Relaxed structures from a DFT study of Ge on Si's site near the interface of Si4O5N2 on Si(001)

They can include metastable forms and reference structures, such as a clean host or a free molecule. Learned potentials proposed many of the starting structures, and made any amorphous part.

A periodic cell (GeH6N22O54Si153), relaxed in r2SCAN:
236
Lattice="11.5491 0 0 0 11.5491 0 -0.5436 -0.5228 28.8671" pbc="T T T"
O 10.915 7.336 0.188
O 0.394 11.348 0.311
O 3.304 11.32 0.324
Si 10.298 11.42 0.497
Si 9.272 3.846 0.644
O 5.162 6.026 0.595
Si 4.947 11.254 0.627
Si 2.219 3.503 0.654
Si 4.573 7.533 0.652
Si 5.228 3.295 0.831
Si 9.463 7.448 1.023
Si 2.272 7.573 1.017
Si 1.847 11.34 1.124
Si 9.551 1.776 1.832
O 5.56 8.078 1.83
Si 5.471 5.245 2.049
Si 1.773 5.498 1.999
Si 9.539 9.584 1.966
Si 5.489 1.461 2.136
Si 1.85 1.805 2.255
Si 9.336 5.53 2.276
Si 5.53 9.665 2.29
Si 1.813 9.409 2.378
Si 7.578 1.715 3.28
Si 11.353 1.853 3.418
Si 11.391 5.552 3.427
Si 7.607 9.658 3.401
Si 3.628 5.549 3.496
Si 7.36 5.625 3.458
Si 11.332 9.452 3.513
Si 3.708 1.713 3.644
Si 3.682 9.558 3.74
Si 7.487 3.65 4.746
Si 7.481 7.625 4.73
Si 7.575 -0.067 4.835
Si 11.348 7.494 4.812
Si 11.361 11.442 4.788
Si 3.693 3.682 4.917
Si 11.373 3.7 4.863
Si 3.687 7.503 4.871
Si 3.643 11.435 5.059
Si 9.402 7.531 6.143
Si 9.475 -0.109 6.199
Si 1.74 3.679 6.239
Si 5.634 3.669 6.224
Si 9.409 3.698 6.168
Si 1.726 7.531 6.188
Si 5.621 7.557 6.197
Si 5.652 11.419 6.236
Si 1.665 11.431 6.257
Si 9.413 5.627 7.545
Si 1.703 9.471 7.539
Si 9.44 9.476 7.516
Si 1.719 1.778 7.616
Si 5.617 1.764 7.601
Si 9.45 1.791 7.576
Si 1.739 5.625 7.579
Si 5.641 5.624 7.558
Si 5.606 9.478 7.566
Si 3.672 1.751 8.928
Si 7.53 1.757 8.947
Si 3.691 5.631 8.919
Si 11.349 5.629 8.928
Si 3.638 9.495 8.88
Si 7.533 9.485 8.915
Si 11.353 9.483 8.908
Si 11.36 1.778 8.963
Si 7.528 5.628 8.953
Si -0.179 -0.163 10.315
Si 3.652 -0.169 10.29
Si 7.518 -0.163 10.322
Si -0.179 3.695 10.298
Si 3.678 3.676 10.265
Si 7.517 3.68 10.279
Si -0.178 7.584 10.275
Si 3.655 7.593 10.258
Si 7.527 7.579 10.284
Si 9.432 3.643 11.62
Si 1.766 3.658 11.64
Si 5.593 3.685 11.632
Si 9.459 7.604 11.631
Si 5.578 7.658 11.612
Si 1.758 -0.172 11.692
Si 5.56 -0.162 11.665
Si 9.451 -0.157 11.684
Si 1.743 7.556 11.657
Si 9.476 5.612 12.845
Si 5.533 5.695 12.851
Si 5.559 1.758 13.018
Si 1.751 5.586 12.967
Si 1.741 1.755 13.063
Si 9.438 1.759 13.057
Si 1.8 9.459 13.08
Si 5.611 9.521 13.113
Si 9.444 9.492 13.075
Si 7.511 5.775 14.046
Si -0.219 5.435 14.252
Si 3.69 5.673 14.312
Si -0.189 1.706 14.443
Si 7.476 1.725 14.383
Si 3.67 1.811 14.439
Si -0.155 9.414 14.396
Si 3.709 9.457 14.529
Si 7.552 9.621 14.516
Si 7.325 3.859 15.289
Si -0.13 7.361 15.529
Si 7.525 7.547 15.596
Si 3.606 3.807 15.748
Si -0.187 -0.245 15.804
Si 3.732 -0.104 15.818
Si -0.269 3.609 15.838
Si 3.73 7.473 15.878
Si 7.615 -0.018 16.055
Si 9.063 3.857 16.752
Si 5.617 4.445 16.801
Si 9.484 7.081 16.779
Si 1.679 6.878 16.929
Si 1.742 0.173 17.023
H 1.722 1.671 17.033
Si 5.776 6.797 16.955
Si 1.698 4.371 17.065
Si 5.576 -0.047 17.313
N 9.285 5.425 17.418
Si 9.676 -0.051 17.466
O 8.297 2.755 17.781
O 1.363 7.841 18.232
O 5.362 10.107 18.216
O 6.034 3.952 18.348
N 5.643 1.341 18.428
N 9.773 7.631 18.417
O 10.248 1.11 18.509
O 6.28 6.965 18.515
O 9.463 10.231 18.46
Si 6.893 2.597 18.605
O 1.979 3.712 18.551
Si 9.702 6.004 18.951
Si 1.84 -0.057 19.357
Si 9.38 8.933 19.422
O 11.134 5.441 19.465
N 3.555 -0.11 19.616
O 3.411 8.662 19.564
Si 4.425 9.934 19.558
Si 1.802 8.372 19.688
Si 4.533 1.315 19.792
N 1.042 1.486 19.945
Si 7.136 7.052 19.892
Si 10.863 1.322 20.015
Si 1.92 3.036 20.029
N 7.794 8.657 20.016
N 1.179 9.988 20.048
O 7.391 2.316 20.109
N 8.489 5.92 20.131
N 3.482 2.523 20.569
O 1.357 7.1 20.683
O 7.552 -0.309 20.8
O 10.123 2.508 20.844
Si 0.448 5.699 20.822
O 10.364 9.028 20.765
O 5.407 9.695 20.82
O 10.597 -0.001 20.899
H 6.147 6.821 20.945
O 1.326 4.29 20.977
Si 7.013 9.737 21.072
Si 7.037 1.176 21.23
Si -0.109 10.199 21.174
N 5.359 1.145 21.344
Si 9.023 5.645 21.737
N 10.758 5.87 22.039
H 2.885 0.535 22.09
Si 3.876 1.614 22.074
Si 9.245 2.664 22.224
O 8.63 4.154 22.225
O 7.987 1.651 22.446
O 8.116 6.697 22.568
O 7.327 9.273 22.607
O 0.541 10.383 22.659
Si 7.248 7.82 23.327
O 5.662 7.427 23.373
O 10.196 2.399 23.488
O 3.962 2.052 23.644
Si 10.976 6.162 23.728
H 1.26 4.716 23.753
O 10.813 7.742 24.099
Si 1.017 10.902 24.148
N 0.89 5.476 24.309
O 3.256 8.113 24.32
O 2.522 -0.052 24.36
H 7.112 4.378 24.355
O 9.665 5.529 24.467
O 0.054 0.548 24.626
Si 4.725 7.517 24.689
Si 3.594 1.047 24.914
Si 10.471 1.658 24.892
N 7.853 7.755 24.93
N 0.896 9.498 25.109
N 7.133 4.96 25.18
Si 8.409 6.094 25.328
Si 10.923 8.777 25.349
O 4.92 0.266 25.42
O 4.614 6.03 25.374
O 9.799 9.931 25.421
Si 2.225 8.536 25.523
O 9.192 0.926 25.566
N 5.393 8.615 25.832
O 10.962 2.824 25.872
Si 1.395 5.589 25.957
Si 7.072 8.833 26.045
N 7.278 10.554 26.027
O 3.05 1.963 26.131
Si 5.751 5.151 26.169
O 1.858 7.112 26.204
Si 8.904 11.027 26.233
O 2.484 4.476 26.409
O 2.981 9.419 26.634
Si 5.936 -0.082 26.656
N 5.117 3.68 26.796
O 10.903 7.979 26.752
Si 3.423 3.292 27.019
N 0.063 5.363 27.022
N 8.903 6.176 26.953
Si 4.461 9.107 27.176
O 6.49 1.297 27.299
Ge -0.372 3.648 27.366
O 6.313 6.039 27.421
Si 10.479 6.576 27.451
O 7.471 8.387 27.563
O 9.24 11.039 27.825
Si 6.108 2.758 27.924
N 5.11 10.539 27.889
Si 7.644 6.8 27.956
O 0.767 2.648 28.202
O 4.354 7.889 28.215
O 7.498 3.421 28.427
H 1.227 7.321 28.528
O 9.975 3.739 28.586
N 3.22 2.99 28.735

A periodic cell (GeH6N22O54Si153), relaxed in r2SCAN:
236
Lattice="11.5491 0 0 0 11.5491 0 -0.5436 -0.5228 28.8671" pbc="T T T"
O 10.912 7.336 0.174
O 3.311 11.333 0.335
O 0.41 11.364 0.319
Si 9.259 3.823 0.528
Si 10.315 11.432 0.512
O 5.13 6.024 0.579
Si 4.576 7.544 0.648
Si 4.953 11.258 0.637
Si 2.143 3.555 0.739
Si 5.087 3.258 0.825
Si 9.466 7.471 1.019
Si 2.279 7.595 1.024
Si 1.858 11.362 1.139
Si 9.573 1.798 1.814
O 5.57 8.069 1.829
Si 5.453 5.218 2.014
Si 9.558 9.597 1.975
Si 1.801 5.544 2.058
Si 5.475 1.456 2.151
Si 9.419 5.507 2.192
Si 1.86 1.813 2.298
Si 5.545 9.658 2.286
Si 1.825 9.428 2.388
Si 7.588 1.722 3.26
Si 11.355 1.856 3.43
Si 7.405 5.578 3.373
Si 11.408 5.565 3.443
Si 7.621 9.649 3.396
Si 3.665 5.564 3.519
Si 11.345 9.457 3.523
Si 3.716 1.705 3.679
Si 3.7 9.559 3.743
Si 7.504 3.648 4.729
Si 7.507 7.587 4.683
Si 7.583 -0.067 4.82
Si 11.357 7.502 4.823
Si 11.364 11.445 4.796
Si 3.709 3.687 4.928
Si 11.383 3.704 4.869
Si 3.708 7.511 4.884
Si 3.654 11.424 5.079
Si 9.405 7.526 6.135
Si 9.476 -0.111 6.198
Si 1.752 3.681 6.243
Si 5.657 3.672 6.22
Si 9.417 3.699 6.166
Si 1.741 7.531 6.192
Si 5.656 7.546 6.181
Si 5.671 11.415 6.237
Si 1.67 11.428 6.264
Si 9.422 5.626 7.543
Si 1.712 9.468 7.543
Si 9.443 9.471 7.511
Si 1.73 1.778 7.617
Si 5.634 1.764 7.596
Si 9.457 1.79 7.573
Si 1.75 5.626 7.583
Si 5.658 5.623 7.557
Si 5.632 9.468 7.557
Si 3.687 1.75 8.922
Si 7.542 1.756 8.947
Si 3.705 5.63 8.917
Si 11.357 5.628 8.928
Si 3.657 9.488 8.871
Si 7.545 9.482 8.919
Si 11.357 9.478 8.905
Si 11.368 1.776 8.96
Si 7.54 5.628 8.954
Si -0.172 -0.166 10.311
Si 3.666 -0.174 10.282
Si 7.529 -0.164 10.323
Si -0.171 3.692 10.295
Si 3.69 3.674 10.261
Si 7.527 3.678 10.277
Si -0.172 7.582 10.276
Si 3.666 7.592 10.256
Si 7.538 7.577 10.288
Si 9.441 3.64 11.618
Si 1.775 3.655 11.634
Si 5.603 3.682 11.629
Si 9.468 7.602 11.635
Si 5.588 7.656 11.613
Si 1.768 -0.176 11.684
Si 5.57 -0.165 11.663
Si 9.46 -0.159 11.684
Si 1.752 7.555 11.655
Si 9.483 5.608 12.844
Si 5.541 5.69 12.848
Si 5.568 1.755 13.015
Si 1.758 5.582 12.962
Si 1.749 1.751 13.057
Si 9.445 1.757 13.056
Si 1.806 9.459 13.079
Si 5.619 9.52 13.112
Si 9.452 9.492 13.078
Si 7.518 5.77 14.044
Si -0.212 5.431 14.248
Si 3.697 5.667 14.307
Si -0.182 1.704 14.438
Si 7.482 1.72 14.382
Si 3.678 1.808 14.432
Si -0.149 9.416 14.4
Si 3.715 9.456 14.526
Si 7.558 9.621 14.517
Si 7.329 3.854 15.287
Si -0.126 7.357 15.524
Si 7.529 7.544 15.591
Si 3.612 3.801 15.745
Si -0.185 -0.24 15.81
Si 3.74 -0.103 15.813
Si -0.265 3.606 15.835
Si 3.735 7.468 15.868
Si 7.621 -0.017 16.059
Si 9.065 3.85 16.752
Si 5.622 4.442 16.799
Si 9.486 7.075 16.773
Si 5.777 6.795 16.947
Si 1.686 6.864 16.916
Si 1.75 0.185 17.014
H 1.734 1.683 17.019
Si 1.702 4.363 17.061
Si 5.579 -0.045 17.314
N 9.283 5.42 17.414
Si 9.679 -0.046 17.478
O 8.301 2.752 17.785
O 1.373 7.821 18.22
O 5.359 10.106 18.212
O 6.039 3.951 18.347
N 5.646 1.34 18.434
N 9.767 7.626 18.411
O 10.237 1.1 18.545
O 6.271 6.973 18.508
O 9.465 10.225 18.458
Si 6.897 2.596 18.61
O 1.978 3.71 18.552
Si 9.691 6.001 18.949
Si 1.841 -0.055 19.343
Si 9.379 8.927 19.417
O 11.119 5.435 19.468
N 3.553 -0.11 19.617
O 3.413 8.657 19.562
Si 4.422 9.933 19.554
Si 1.804 8.363 19.672
Si 4.532 1.315 19.796
N 1.04 1.483 19.948
Si 7.125 7.061 19.887
Si 10.864 1.309 20.047
Si 1.915 3.036 20.03
N 7.792 8.662 20.013
N 1.173 9.981 20.004
O 7.392 2.322 20.117
N 8.472 5.926 20.125
N 3.478 2.523 20.571
O 1.345 7.1 20.675
O 7.553 -0.301 20.801
Si 0.434 5.699 20.823
O 10.369 9.012 20.753
O 5.406 9.701 20.816
O 10.623 -0.017 20.937
O 10.13 2.49 20.889
H 6.133 6.836 20.939
O 1.312 4.29 20.976
Si 7.011 9.744 21.067
Si 7.037 1.181 21.238
Si -0.089 10.169 21.157
N 5.357 1.15 21.35
Si 9 5.651 21.731
N 10.735 5.875 22.036
H 2.884 0.534 22.091
Si 3.872 1.617 22.077
O 8.604 4.16 22.214
Si 9.233 2.677 22.252
O 7.984 1.65 22.46
O 8.092 6.702 22.567
O 7.316 9.28 22.604
O 0.62 10.283 22.619
Si 7.229 7.83 23.326
O 5.642 7.438 23.38
O 3.946 2.055 23.648
O 10.155 2.48 23.55
Si 10.941 6.18 23.724
H 1.171 4.684 23.782
O 10.784 7.762 24.083
Si 1.04 10.859 24.101
N 0.85 5.488 24.307
O 3.236 8.119 24.342
O 2.528 -0.067 24.368
O 0.022 0.499 24.444
H 7.07 4.388 24.38
O 9.632 5.548 24.474
Si 4.713 7.539 24.702
Si 3.584 1.049 24.919
Si 10.545 1.653 24.877
N 7.834 7.776 24.929
N 0.886 9.496 25.115
N 7.098 4.975 25.202
Si 8.374 6.113 25.335
Si 10.908 8.787 25.342
O 4.925 0.301 25.436
O 4.591 6.06 25.402
O 9.79 9.945 25.428
Si 2.205 8.526 25.548
O 9.284 0.962 25.631
O -0.264 2.709 25.838
N 5.385 8.657 25.826
Si 1.342 5.582 25.958
Si 7.067 8.873 26.041
N 7.29 10.599 26.033
O 3.023 1.959 26.136
Si 5.718 5.171 26.197
O 1.82 7.099 26.216
Si 8.924 11.056 26.252
O 2.424 4.464 26.398
Si 5.945 -0.041 26.671
O 10.891 7.972 26.735
O 2.962 9.407 26.66
N 5.06 3.705 26.822
Si 3.368 3.298 27.019
N 0.002 5.333 27.02
N 8.866 6.206 26.957
Si 4.459 9.132 27.18
O 6.501 1.345 27.318
Ge -0.442 3.604 27.308
O 6.29 6.063 27.44
Si 10.448 6.579 27.438
O 7.449 8.42 27.562
O 9.244 11.024 27.845
N 5.107 10.569 27.891
Si 6.003 2.763 27.972
O 9.552 3.425 28.01
Si 7.618 6.835 27.966
O 4.373 7.912 28.221
O 0.485 2.718 28.471
H 1.21 7.307 28.537
N 3.086 2.992 28.721
O 7.244 3.495 28.706

A periodic cell (GeH6N22O54Si153, charge -1, net moment 1 μB), relaxed in r2SCAN:
236
Lattice="11.5491 0 0 0 11.5491 0 -0.5436 -0.5228 28.8671" pbc="T T T"
O 10.912 7.334 0.173
O 3.312 11.328 0.323
O 0.417 11.358 0.3
Si 9.26 3.819 0.534
Si 10.323 11.43 0.512
O 5.131 6.022 0.574
Si 4.575 7.541 0.643
Si 4.954 11.258 0.64
Si 2.15 3.551 0.738
Si 5.094 3.258 0.83
Si 9.466 7.471 1.024
Si 2.28 7.593 1.026
Si 1.86 11.358 1.133
Si 9.572 1.792 1.812
O 5.578 8.073 1.811
Si 5.456 5.219 2.013
Si 9.56 9.598 1.975
Si 5.477 1.454 2.149
Si 1.798 5.54 2.054
Si 9.416 5.504 2.193
Si 1.86 1.809 2.292
Si 5.548 9.658 2.284
Si 1.826 9.427 2.387
Si 7.589 1.721 3.255
Si 11.356 1.852 3.425
Si 7.403 5.579 3.374
Si 11.407 5.564 3.44
Si 7.623 9.647 3.395
Si 3.664 5.561 3.515
Si 11.347 9.455 3.523
Si 3.716 1.705 3.674
Si 3.703 9.557 3.74
Si 7.498 3.646 4.729
Si 7.507 7.586 4.688
Si 7.585 -0.068 4.819
Si 11.355 7.499 4.825
Si 11.365 11.442 4.798
Si 3.706 3.685 4.927
Si 11.379 3.701 4.865
Si 3.705 7.509 4.884
Si 3.656 11.423 5.076
Si 9.405 7.524 6.139
Si 1.748 3.68 6.241
Si 5.653 3.674 6.221
Si 9.413 3.697 6.163
Si 1.739 7.529 6.193
Si 5.654 7.546 6.182
Si 5.671 11.415 6.236
Si 9.476 11.435 6.199
Si 1.672 11.423 6.264
Si 9.422 5.623 7.54
Si 1.711 9.464 7.545
Si 9.441 9.469 7.51
Si 1.728 1.776 7.614
Si 5.63 1.764 7.594
Si 9.455 1.789 7.569
Si 1.746 5.623 7.581
Si 5.651 5.622 7.555
Si 5.628 9.468 7.556
Si 3.683 1.749 8.923
Si 7.539 1.755 8.945
Si 3.7 5.63 8.919
Si 11.355 5.625 8.928
Si 3.655 9.486 8.876
Si 7.543 9.482 8.918
Si 11.355 9.477 8.906
Si 11.365 1.774 8.957
Si 7.537 5.627 8.951
Si -0.177 -0.166 10.312
Si 3.662 -0.174 10.286
Si 7.524 -0.165 10.323
Si -0.172 3.69 10.296
Si 3.686 3.673 10.262
Si 7.523 3.678 10.276
Si -0.175 7.58 10.276
Si 3.662 7.588 10.262
Si 7.534 7.576 10.287
Si 9.437 3.639 11.616
Si 1.772 3.652 11.635
Si 5.599 3.681 11.627
Si 9.464 7.603 11.632
Si 5.586 7.655 11.612
Si 1.762 -0.175 11.684
Si 5.566 -0.165 11.663
Si 9.455 -0.159 11.684
Si 1.748 7.555 11.653
Si 9.48 5.609 12.841
Si 5.538 5.689 12.848
Si 5.562 1.755 13.013
Si 1.754 5.582 12.96
Si 1.746 1.75 13.059
Si 9.44 1.756 13.056
Si 1.801 9.458 13.075
Si 5.615 9.52 13.112
Si 9.446 9.491 13.078
Si 7.515 5.768 14.046
Si -0.215 5.432 14.248
Si 3.693 5.668 14.308
Si -0.187 1.705 14.441
Si 7.477 1.722 14.384
Si 3.677 1.809 14.435
Si -0.152 9.415 14.399
Si 3.709 9.455 14.526
Si 7.554 9.62 14.521
Si 7.323 3.854 15.292
Si -0.13 7.358 15.525
Si 7.523 7.542 15.593
Si 3.609 3.801 15.747
Si -0.191 -0.24 15.809
Si 3.737 -0.103 15.813
Si -0.267 3.608 15.835
Si 3.73 7.47 15.869
Si 7.619 -0.02 16.058
Si 9.063 3.851 16.751
Si 5.617 4.443 16.801
Si 9.481 7.077 16.769
Si 5.772 6.792 16.947
Si 1.682 6.863 16.913
Si 1.745 0.187 17.011
H 1.723 1.684 17.033
Si 1.698 4.367 17.057
Si 5.578 -0.047 17.311
N 9.278 5.421 17.416
Si 9.674 -0.046 17.473
O 8.301 2.756 17.795
O 1.37 7.82 18.223
O 5.36 10.108 18.22
N 5.645 1.337 18.439
O 6.033 3.951 18.354
N 9.765 7.627 18.413
O 10.233 1.1 18.547
O 6.267 6.975 18.512
O 9.465 10.23 18.466
Si 6.893 2.597 18.61
O 1.974 3.715 18.553
Si 9.688 6.002 18.947
Si 1.837 -0.055 19.338
Si 9.378 8.928 19.416
O 11.115 5.435 19.471
N 3.55 -0.111 19.622
O 3.411 8.658 19.569
Si 4.42 9.934 19.556
Si 1.801 8.363 19.671
Si 4.53 1.313 19.795
N 1.038 1.484 19.95
Si 7.124 7.061 19.885
Si 10.862 1.309 20.044
Si 1.912 3.037 20.027
N 7.791 8.663 20.016
N 1.171 9.981 20.005
O 7.386 2.323 20.121
N 8.472 5.926 20.126
N 3.475 2.524 20.571
O 1.344 7.1 20.679
O 7.55 -0.301 20.806
Si 0.433 5.699 20.822
O 10.366 9.014 20.757
O 5.403 9.701 20.821
O 10.621 -0.014 20.941
O 10.126 2.49 20.887
H 6.136 6.837 20.942
O 1.311 4.29 20.979
Si 7.009 9.744 21.068
Si 7.031 1.182 21.238
Si -0.091 10.171 21.156
N 5.352 1.148 21.352
Si 9 5.651 21.73
N 10.734 5.874 22.037
H 2.877 0.535 22.092
Si 3.866 1.615 22.075
Si 9.229 2.676 22.25
O 8.604 4.161 22.217
O 7.978 1.652 22.462
O 8.095 6.701 22.569
O 7.314 9.28 22.606
O 0.617 10.286 22.62
Si 7.23 7.829 23.326
O 5.644 7.435 23.379
O 10.154 2.472 23.545
O 3.943 2.055 23.646
Si 10.942 6.178 23.724
H 1.167 4.68 23.782
O 10.786 7.761 24.082
Si 1.04 10.861 24.101
N 0.852 5.488 24.305
O 3.238 8.116 24.337
O 2.528 -0.067 24.368
H 7.071 4.392 24.374
O 0.025 0.501 24.45
O 9.633 5.547 24.474
Si 4.715 7.537 24.701
Si 3.585 1.05 24.918
Si 10.544 1.654 24.877
N 7.835 7.776 24.928
N 0.888 9.495 25.112
N 7.099 4.976 25.199
Si 8.375 6.113 25.336
Si 10.909 8.786 25.341
O 4.927 0.3 25.431
O 4.593 6.058 25.399
O 9.793 9.946 25.423
Si 2.208 8.526 25.543
O 9.284 0.961 25.63
O -0.272 2.721 25.829
N 5.386 8.656 25.822
Si 1.344 5.581 25.957
Si 7.067 8.871 26.041
N 7.29 10.598 26.03
O 3.024 1.959 26.133
Si 5.72 5.169 26.197
O 1.822 7.099 26.211
Si 8.925 11.053 26.253
O 2.428 4.463 26.394
Si 5.945 -0.043 26.67
O 10.891 7.971 26.732
O 2.965 9.411 26.651
N 5.063 3.703 26.818
Si 3.371 3.298 27.022
N 0.004 5.334 27.016
N 8.869 6.206 26.956
Si 4.459 9.132 27.178
O 6.501 1.345 27.31
Ge -0.434 3.604 27.311
O 6.294 6.064 27.435
Si 10.45 6.578 27.439
O 7.45 8.418 27.56
O 9.247 11.019 27.842
N 5.109 10.566 27.887
Si 6.005 2.762 27.973
O 9.567 3.425 28.021
Si 7.621 6.834 27.969
O 4.366 7.903 28.208
O 0.513 2.709 28.446
H 1.211 7.313 28.539
N 3.096 2.993 28.72
O 7.256 3.497 28.684

A periodic cell (GeH6N22O54Si153), relaxed in r2SCAN:
236
Lattice="11.5491 0 0 0 11.5491 0 -0.5436 -0.5228 28.8671" pbc="T T T"
Si 9.494 3.597 0.059
O 10.863 7.417 0.182
O 3.315 11.338 0.317
O 0.43 11.368 0.274
Si 10.338 11.431 0.477
O 5.136 6.031 0.61
Si 4.956 11.253 0.605
Si 2.188 3.569 0.708
Si 4.569 7.544 0.672
Si 5.221 3.312 0.786
O 9.768 4.841 1.03
Si 2.275 7.61 1.034
Si 9.442 7.629 1.042
Si 1.865 11.378 1.118
Si 9.622 1.795 1.709
O 5.566 8.083 1.846
Si 5.502 5.243 2.04
Si 9.568 9.706 1.987
Si 5.516 1.48 2.093
Si 1.833 5.557 2.065
Si 1.895 1.836 2.267
Si 5.547 9.679 2.281
Si 9.497 5.781 2.361
Si 1.833 9.455 2.384
Si 7.625 1.757 3.196
Si 11.381 1.914 3.375
Si 7.436 5.615 3.41
Si 7.626 9.697 3.393
Si 3.695 5.58 3.53
Si -0.052 5.66 3.537
Si 11.361 9.509 3.528
Si 3.757 1.732 3.639
Si 3.709 9.588 3.742
Si 7.534 3.66 4.718
Si 7.541 7.636 4.698
Si 7.613 -0.014 4.8
Si 11.383 -0.04 4.776
Si 3.733 3.697 4.923
Si 11.405 3.736 4.865
Si 3.74 7.54 4.885
Si 11.411 7.588 4.883
Si 3.683 -0.084 5.061
Si 1.696 -0.073 6.248
Si 5.697 -0.093 6.224
Si 9.5 -0.072 6.187
Si 1.775 3.699 6.24
Si 5.681 3.686 6.212
Si 9.44 3.721 6.163
Si 1.794 7.585 6.225
Si 5.684 7.581 6.186
Si 9.434 7.568 6.154
Si 5.681 5.644 7.547
Si 9.441 5.651 7.541
Si 9.465 9.515 7.516
Si 1.751 1.806 7.622
Si 5.652 1.79 7.6
Si 9.476 1.817 7.575
Si 1.772 5.651 7.58
Si 1.747 9.525 7.552
Si 5.659 9.508 7.552
Si 3.706 1.773 8.928
Si 3.727 5.649 8.912
Si 11.378 5.649 8.925
Si -0.166 9.51 8.905
Si 3.688 9.528 8.877
Si 7.566 9.513 8.921
Si -0.163 1.797 8.962
Si 7.56 1.777 8.951
Si 7.558 5.647 8.952
Si 3.684 7.615 10.248
Si -0.156 -0.143 10.318
Si 3.687 -0.146 10.294
Si 7.544 -0.14 10.33
Si -0.157 3.713 10.296
Si 3.706 3.697 10.264
Si 7.54 3.699 10.28
Si -0.155 7.605 10.27
Si 7.553 7.599 10.283
Si 1.789 3.671 11.637
Si 5.616 3.698 11.634
Si 9.454 3.657 11.62
Si 1.767 7.572 11.65
Si 9.482 7.619 11.63
Si 5.602 7.672 11.61
Si 1.783 -0.159 11.689
Si 5.586 -0.145 11.673
Si 9.475 -0.142 11.689
Si 9.494 5.625 12.844
Si 5.551 5.707 12.851
Si 5.578 1.771 13.023
Si 1.768 5.599 12.962
Si 1.76 1.765 13.061
Si 9.456 1.772 13.06
Si 1.816 9.47 13.079
Si 5.629 9.532 13.115
Si 9.462 9.503 13.079
Si 7.529 5.78 14.045
Si -0.203 5.442 14.249
Si 3.704 5.677 14.31
Si -0.173 1.712 14.442
Si 7.492 1.729 14.387
Si 3.686 1.816 14.44
Si -0.14 9.422 14.401
Si 3.723 9.461 14.528
Si 7.568 9.627 14.519
Si 7.334 3.862 15.288
Si -0.121 7.364 15.53
Si 7.534 7.55 15.595
Si 3.617 3.809 15.749
Si -0.184 -0.236 15.812
Si 3.739 -0.1 15.817
Si -0.26 3.612 15.836
Si 3.737 7.475 15.875
Si 7.622 -0.015 16.061
Si 9.068 3.85 16.753
Si 5.628 4.443 16.803
Si 9.489 7.075 16.777
Si 5.78 6.796 16.947
Si 1.687 6.867 16.926
Si 1.749 0.176 17.022
H 1.735 1.675 17.038
Si 1.705 4.363 17.067
Si 5.577 -0.051 17.317
N 9.288 5.42 17.413
Si 9.674 -0.051 17.481
O 8.302 2.752 17.785
O 1.365 7.814 18.234
O 5.357 10.099 18.214
O 6.043 3.945 18.35
N 5.643 1.334 18.434
N 9.763 7.622 18.417
O 10.233 1.096 18.546
O 6.271 6.967 18.508
O 9.453 10.219 18.459
Si 6.899 2.587 18.612
O 1.978 3.7 18.553
Si 9.691 5.996 18.952
Si 1.835 -0.069 19.354
Si 9.368 8.921 19.421
O 11.118 5.43 19.471
N 3.55 -0.121 19.615
O 3.406 8.647 19.565
Si 4.417 9.922 19.555
Si 1.797 8.351 19.689
Si 4.529 1.305 19.796
Si 7.122 7.045 19.889
Si 10.859 1.301 20.049
N 1.035 1.471 19.952
Si 1.91 3.024 20.032
N 7.784 8.647 20.02
N 1.17 9.971 20.027
O 7.398 2.293 20.115
N 8.468 5.907 20.122
N 3.471 2.508 20.573
O 1.335 7.087 20.69
O 7.546 -0.327 20.821
Si 0.426 5.682 20.834
O 10.356 9.002 20.756
O 5.397 9.686 20.819
O 10.61 -0.028 20.931
O 10.128 2.479 20.898
H 6.125 6.815 20.935
O 1.307 4.274 20.977
Si 7 9.72 21.081
Si 7.033 1.161 21.242
Si -0.107 10.159 21.167
N 5.353 1.14 21.35
Si 8.988 5.622 21.731
N 10.721 5.835 22.044
H 2.883 0.497 22.08
Si 3.859 1.591 22.075
O 8.59 4.133 22.217
Si 9.23 2.654 22.263
O 7.979 1.628 22.465
O 8.072 6.669 22.562
O 7.292 9.24 22.616
O 0.567 10.271 22.642
Si 7.203 7.785 23.329
O 5.614 7.397 23.376
O 3.912 2.024 23.647
O 10.151 2.446 23.56
Si 10.915 6.12 23.739
H 1.047 4.537 23.862
O 10.77 7.708 24.071
Si 0.991 10.826 24.131
H 7.033 4.384 24.345
N 0.787 5.386 24.349
O 3.181 8.047 24.347
O 2.479 -0.1 24.361
O -0.014 0.468 24.511
O 9.595 5.508 24.484
Si 4.67 7.492 24.688
Si 3.547 1.004 24.905
Si 10.498 1.628 24.91
N 7.808 7.722 24.935
N 0.848 9.445 25.125
N 7.07 4.94 25.188
Si 10.866 8.737 25.328
O 4.88 0.211 25.375
O 4.559 6.019 25.395
Si 8.347 6.065 25.355
O 9.756 9.906 25.39
O 9.208 0.922 25.614
Si 2.142 8.437 25.555
N 5.344 8.608 25.811
O -0.385 2.682 25.917
Si 1.242 5.478 26.015
Si 7.028 8.81 26.035
N 7.255 10.529 26.011
O 3.016 1.903 26.142
Si 5.691 5.136 26.177
O 1.719 7.017 26.214
Si 8.884 11.002 26.224
O 2.394 4.419 26.424
Si 5.887 -0.132 26.613
O 10.809 7.924 26.716
O 2.908 9.302 26.677
N 5.05 3.65 26.753
Si 3.358 3.257 27.005
N 8.82 6.127 26.995
N -0.092 5.25 27.091
Si 4.417 9.069 27.169
O 6.41 1.248 27.263
Ge 10.828 3.519 27.436
O 6.257 5.995 27.451
Si 10.405 6.542 27.464
O 7.403 8.362 27.558
Si 6.082 2.735 27.831
O 9.232 10.982 27.817
N 5.067 10.509 27.855
Si 7.574 6.785 27.989
O 7.566 3.341 28.111
O 4.385 7.864 28.225
O 0.524 2.767 28.447
H 1.2 7.3 28.545
N 3.17 2.986 28.724
